Simulation summary

Crystal  Symmetry  Case  Functional  Remark  Theoretical band-gap energy [eV]  lab value
HfAg2S2Se  C2/m  -1% [010] uniaxial strain  HSE06  -  1.90  -
ScB2N3  Amm2  -  AM05  doubtful: the gap is so narrow that the bands may be crossed or inverted  0.02  -
NiCo2Rh  Pmm2  +1.5% biaxial strain in (001), no Poisson relaxation  PBEsol  -  0.00  -
CaAu2GeS2Se2  C2  -2.4% biaxial strain in the (100) plane  PBE0  -  2.68  -
NpF4  I4_1/amd  -  HSE06  doubtful  3.03  -
Sn4S4Se3Te  P3m1  -  LDA  -  0.00  -
HgPbCaO2Cl2  Cm  -  r2SCAN  -  3.19  -
InB2N3  P-6m2  -  SCAN+rVV10  -  0.00  -
Rb4Te3Se  Pm  biaxially strained by -1.5% in the (001) plane  rMS-RPBEl  -  1.20  -
BaAsTe2F  C2/m  -  rVV10  doubtful: the gap is so narrow that the bands may be crossed or inverted  0.09  -
GaPd6Mg  P4/mmm  -  vdW-DF2  -  0.00  -
V2ZrN  P4/nmm  -  r²SCAN+SOC  -  0.00  -
Sn5Si3  P-4m2  -  BEEF-vdW  -  0.00  -
GaAlCdS2Te2  C2  -  HSE06@PBE  -  1.97  -
AlLuH4F2  I4/mmm  -  PBEsol  -  2.49  -
Pb2SnS3  Pmmn  +1% biaxial strain in the (001) plane, other dimensions held  sX-LDA  -  0.92  -
rock-salt RbF  Fm-3m  +1% uniaxial strain along [001]  GW (G₀W₀@PBE)  -  9.04  unstrained RbF (cubic NaCl, Fm-3m): band gap 10.0 eV
PbCa2Cl6  P-31m  ordered, space group P-31m, 33% unlike pairs  DD-r²SCANH  -  5.91  -
Ni2SiO4  Fd-3m  at 5 GPa  HSE06  -  4.64  -
Zn6SSe2Te3  Amm2  -  HSE06  -  1.87  -
IrTi2WO8  Cmm2  at a pressure of 5 GPa  PBEsol  -  0.00  -
AlN  F-43m  at a pressure of 3 GPa  GW (G₀W₀@HSE06)  -  5.38  AlN (zinc blende, F-43m) at ambient pressure: band gap 5.34 eV (indirect)
Ti2Nb2C3  R-3m  -  HSE06  -  0.00  -
Mo2Zr2WC5  R3m  -  PBEsol  -  0.00  -